Computed values

Formula & Space group & Functional & Result & measured \\
\hline
HfSn2SeS3 & Pnma & TASK & theoretical Eg^dir − Eg (TASK) 0.00 eV & - \\
Sb4TeSe5 & R-3m & r2SCAN+rVV10 & net spin moment 0.00 μB/atom & - \\
arsenic(III) oxide & P2_1 & r2SCAN+D4 & static εr 7.0 & As2O3 (senarmontite type, Fd-3m): static permittivity = 3.3 \\
YRhB2O6 & C2/c & r²SCAN & bulk modulus B 219 GPa & - \\
Cu2Be11Te12 & P3m1 & r²SCAN & net spin moment 0.00 μB/atom & - \\
Mg2Ga2C5N10 & P1 & a learned potential, on a structure that the potential relaxed and DFT didn't & MLIP-relaxed volume (no DFT relaxation) 13.13 Å³/atom; MLIP formation energy (MLIP-relaxed structure, no DFT relaxation) -0.237 eV per atom; MLIP energy above competing phases (MLIP-relaxed structure, no DFT relaxation) 202 meV atom⁻¹ & - \\
YTc6Si2 & I4/mmm & r2SCAN+rVV10 & net spin moment 0.00 μB/atom & - \\
Sc3TaB6 & Amm2 & r²SCAN & G 191 GPa; Young's modulus 433 GPa & - \\